Computed values

Formula & Symmetry & Case & Functional & Result \\
\hline
TiTaPt2Al4 & Pmm2, #25 & neutral Pt-site vacancy (V_Pt) (next to 6 Al, 2 Pt, 2 Ta and 2 Ti), supercell size: 32 atoms & vdW-DF & density of states within about 0.4 eV of the Fermi level 0.671 states/eV per atom \\
Mg4Au2In & R-3m, #166 & - & r²SCAN+SOC & density of states within about 0.2 eV of the Fermi level 0.327 states/eV per atom \\
Ag8Cu & C2/m & - & PBEsol & volume 16.1 Å³ per atom \\
Ti2VSi3 & Amm2 & - & PBEsol & volume 13.6 Å³ per atom \\
B8 aluminum phosphide & - & - & PBEsol & density of states within about 0.4 eV of the Fermi level 0.197 states/eV per atom \\
Ag3Cl5F & Imm2, #44 & - & r²SCAN+D3(BJ) & volume 22.8 Å³ per atom \\
Sr2ZnO3 & C2/c & (001) surface, 5.9 Å film & PBEsol & ionization energy 4.47 eV \\
CaPdPtGe2 & Cmme, #67 & As incorporated on the Ge sublattice (As_Ge) (5-fold site), substituted fraction x = 1/12 & PBEsol & substitution energy -0.13 eV \\